Calculated properties

Within MGGAC, Fe6 Mn1 Pt1 [#25] is found to have a magnetic moment per atom of 2.53 μB/atom.